brookite TiO2 with 4 Si for Ti in 8 formula units, one quasi-random cell, stress-free, space group P1 | r2SCAN+rVV10 (remark: not checked against measurements; the brookite cell's phonons weren't tested) | mean Si–X distance (X = bonded atom): 1.792 angstrom | Si-site ECoN: 5.9 | mean Ti–X distance (X = bonded atom): 1.929 angstrom | Ti-site ECoN: 5.8
wurtzite SiC, 180° domain wall, (213̄0) wall plane, an IDB* with a kink every 2½ cells, whose step moves those kinks, at +2% biaxial strain across the polar axis | r2SCAN+rVV10 | average silicon bond length within a domain: 1.908 angstrom | average silicon bond length at the domain wall: 1.900 angstrom | mean bond length of Si at the moving wall's transition state: 1.896 angstrom